Calculated properties

formula & system & functional & remark & result \\
\hline
gas-phase ion-pair formation e⁻ + SiCl(NMe2)3 → Si(NMe2)3⁺ + Cl⁻ + e⁻ & - & B2GP-PLYP-D3(BJ)//ωB97X-D3(BJ) & not checked against measurements & thermochemical threshold energy at 0 K 6.35 eV \\
conversion of the ring species cyclo[CH2CH2CH2CH2CH2CH2CHCH]* to cyclo[CH2CH2CH2CHCH2CH2CHCH]* with release of H* onto Ir(211) & - & rev-vdW-DF2 & this method missed its lab check & activation barrier from the adsorbed reactant 0.61 eV; energy of the transition state relative to the gas-phase reactant -1.77 eV \\
Mn-for-Si substitution at the (011) twin boundary of C54-TiSi2 & 0.88 solute atoms per square nanometre, a-axis shortest, c-axis longest & PBEsol & the functionals differ on the solute's moment & magnetic moment of the Mn solute 1.87 μB \\
a-InGaZnO4 (cooling rate 270 K/ps) & In atom (bonded to 6 O; 3.95 Å from the defect) at interstitial H (charge -1; as a hydroxyl; nearest metals Ga at 2.5 Å, Ga at 2.6 Å, Zn at 2.6 Å, In at 2.7 Å and Ga at 2.8 Å) & r2SCAN & not checked against measurements; a learned potential made the glass; it may ionize in a larger cell; metals trap two of the electrons, and in HSE06 such forms are almost never as stable as charge +1; includes a lasting rearrangement of the glass; without the cell's charged background, about 0.2 eV higher per unit of positive charge; with the core hole its sign may differ & initial-state In 1s binding-energy shift (relative to its element's mean in the defect-free film) 0.11 eV; initial-state In 1s binding-energy shift (relative to the same atom without the defect) -0.09 eV \\